CF on an initially clean (110) surface of RuAl, coverage 1.00 per nm², reacted: split into C (on Al and Ru) and F (on Al and Ru), 1 C-F bond opened by r2SCAN+rVV10 (remark: this method missed its lab check; other products may be lower) => energy of reactive adsorption from the gas phase, negative for exothermic adsorption -6.40 eV
Cl2 adsorbed on Si(100)-(2×1) with one NH2 and one H per dimer, all NH2 on the same side of the row, coverage 0.85 per nm², reacted: split into Cl (on Si) and Cl (unbound), 1 Cl-Cl bond opened by RPBE-D3//r2SCAN+rVV10 (remark: not checked against measurements; other products may be lower) => energy of reactive adsorption from the gas phase, negative for exothermic adsorption -3.59 eV